Calculated properties

crystal  space group  system  functional  result  experiment
cubic barium zirconate  -  +4.5% biaxial strain in the (001) plane  rigid-ion Morse (force field)  lowest optical phonon at the zone centre (negative if imaginary) 115.3 cm⁻¹  -
Nb2Al3Co3  P-4m2  -  MACE-MPA-0 (machine-learned potential)  lowest optical phonon at the zone centre (negative if imaginary) 71.10 cm⁻¹  -
GeSSe  P3m1  -  DFT (LDA)  lowest optical phonon at the zone centre (negative if imaginary) 125.3 cm⁻¹  -
BeSe$_{2}$Zn  R3m  -  DFT (PBEsol)  lowest optical phonon at the zone centre (negative if imaginary) 70.09 cm⁻¹; mean electronic relative permittivity 6.671; long-wavelength refractive index (mean over directions) 2.583; birefringence (extraordinary less ordinary index) 0.030  -
AsBaNbO$_{6}$  P312  -  DFT (PBE)  lowest optical phonon at the zone centre (negative if imaginary) 38.64 cm⁻¹; mean electronic relative permittivity 4.077; long-wavelength refractive index (mean over directions) 2.019; birefringence (extraordinary less ordinary index) -0.316  -
Br$_{2}$Cl$_{4}$K$_{2}$Ti  Imm2  -  PET-OMAD-S (machine-learned potential)  lowest optical phonon at the zone centre (negative if imaginary) -30.61 cm⁻¹  -
B4AlNP4  R3m  -  PET-OMat-S (machine-learned potential)  lowest optical phonon at the zone centre (negative if imaginary) 126.2 cm⁻¹  -
GaIn$_{3}$P$_{3}$Sb  R3m  -1.5% biaxial strain in the (0001) plane  DFT (LDA)  lowest optical phonon at the zone centre (negative if imaginary) 50.80 cm⁻¹  -
titanium nitride (TiN)  -  +0.75% uniaxial strain along [110]  DFT (PBEsol)  lowest optical phonon at the zone centre (negative if imaginary) 525.3 cm⁻¹  -
GeHfNi  F-43m  -  MACE-MPA-0+D3(BJ) (machine-learned potential)  lowest optical phonon at the zone centre (negative if imaginary) 190.0 cm⁻¹  -
hexagonal lanthanum oxysulfide  P-3m1  +2.4% biaxial strain in the (11-20) plane  PET-OMat-S (machine-learned potential)  lowest optical phonon at the zone centre (negative if imaginary) 90.98 cm⁻¹  -
BrCs$_{3}$I$_{2}$  I4/mmm  -2.25% biaxial strain in the (001) plane  DFT (PBEsol)  lowest optical phonon at the zone centre (negative if imaginary) 16.46 cm⁻¹; mean electronic relative permittivity 2.876  -
CN$_{4}$Nb$_{5}$  P-6m2  -  MACE-MPA-0 (machine-learned potential)  lowest optical phonon at the zone centre (negative if imaginary) 80.00 cm⁻¹  -
AuIn$_{2}$Sb$_{3}$  Imm2  -  PET-OMat-S (machine-learned potential)  lowest optical phonon at the zone centre (negative if imaginary) 30.60 cm⁻¹  -
C$_{2}$GeTi  P6$_{3}$mc  +1.6% biaxial strain in the (0001) plane  DFT (PBEsol)  lowest optical phonon at the zone centre (negative if imaginary) 84.48 cm⁻¹  -
Si$_{8}$Ti$_{3}$V  Cm  -  PET-OMat-S (machine-learned potential)  lowest optical phonon at the zone centre (negative if imaginary) 148.3 cm⁻¹  -
gallium nitride (GaN)  -  -  RPBE  lowest optical phonon at the zone centre (negative if imaginary) 136.3 cm⁻¹; mean electronic relative permittivity 6.100  electronic permittivity 5.5
TiW  Cmmm  +3.6% uniaxial strain along [001], other dimensions held  DFT (PBE)  lowest optical phonon at the zone centre (negative if imaginary) 134.9 cm⁻¹  -
As$_{2}$In$_{7}$N$_{2}$P$_{3}$  Cm  -  GFN1-xTB (tight binding)  lowest optical phonon at the zone centre (negative if imaginary) 17.61 cm⁻¹  -
wurtzite indium arsenide  P6$_{3}$mc  +1% biaxial strain in the (0001) plane  DFT (PBEsol)  lowest optical phonon at the zone centre (negative if imaginary) 38.28 cm⁻¹  -
cubic ZrO2  Fm-3m  -  DFT (r2SCAN)  lowest optical phonon at the zone centre (negative if imaginary) 242.2 cm⁻¹  -
rutile tin dioxide  P4$_{2}$/mnm  +1.5% biaxial strain in the (001) plane  DFT (PBE)  lowest optical phonon at the zone centre (negative if imaginary) 111.6 cm⁻¹  -
AlCu$_{2}$GaO$_{4}$  P-3m1  -  SevenNet-0 (machine-learned potential)  lowest optical phonon at the zone centre (negative if imaginary) 51.20 cm⁻¹  -
alpha-quartz silica  -  -  DFT (PBE)  lowest optical phonon at the zone centre (negative if imaginary) 115.4 cm⁻¹  -
CoNiPt$_{2}$  Pmmm  -  EAM (force field)  lowest optical phonon at the zone centre (negative if imaginary) 72.95 cm⁻¹  -
ordered Ca$_{0.5}$Sr$_{0.5}$O$_{2}$  I422  -  DFT (r2SCAN)  lowest optical phonon at the zone centre (negative if imaginary) 171.5 cm⁻¹  -
GeSi$_{5}$  Imm2  +3% uniaxial strain along [001], other dimensions held  DFT (PBEsol)  lowest optical phonon at the zone centre (negative if imaginary) 115.4 cm⁻¹  -
MoSSe  -  sheet, +1% biaxial strain in its plane  PET-OMAD-S (machine-learned potential)  lowest optical phonon at the zone centre (negative if imaginary) 201.1 cm⁻¹  -
trigonal tellurium  P3$_{2}$21  +1.6% biaxial strain in the (0001) plane  r²SCAN+D3(BJ)  lowest optical phonon at the zone centre (negative if imaginary) 86.72 cm⁻¹  -
ordered W$_{0.5}$Mo$_{0.5}$Se$_{2}$  Pmmn  +0.5% uniaxial strain along [010]  PBE+D3(BJ)  lowest optical phonon at the zone centre (negative if imaginary) 26.96 cm⁻¹  -
MgCd4Se2Te3  I-4m2  -  PET-MAD-S 1.6 (machine-learned potential)  lowest optical phonon at the zone centre (negative if imaginary) 28.90 cm⁻¹  -
Heusler AlFe$_{2}$V  -  +2% biaxial strain in the (110) plane  DFT (LDA)  lowest optical phonon at the zone centre (negative if imaginary) 219.3 cm⁻¹  -